Calculated properties

Crystal; Symmetry; Functional; Result
Ag2VF7; C2/c; r²SCAN; "avg. Bader vol. (Ag) 19.2 Å³; avg. Bader vol. (V) 5.8 Å³; avg. Bader vol. (F) 13.5 Å³"
Ba2La4Sb3N2; I4/mmm, no. 139; r2SCAN+rVV10; "avg. Bader vol. (Ba) 30.5 Å³; avg. Bader vol. (La) 23.2 Å³; avg. Bader vol. (Sb) 49.8 Å³; avg. Bader vol. (N) 18.9 Å³"
KUTiO5; C2/c, no. 15; r2SCAN+U; "avg. Bader vol. (K) 19.5 Å³; avg. Bader vol. (U) 15.6 Å³; avg. Bader vol. (Ti) 8.6 Å³; avg. Bader vol. (O) 17.6 Å³"
C14H13N3O7; P-1, no. 2; r2SCAN+rVV10; "avg. Bader vol. (C) 9.7 Å³; avg. Bader vol. (H) 4.9 Å³; avg. Bader vol. (O) 16.1 Å³; avg. Bader vol. (N) 8.6 Å³"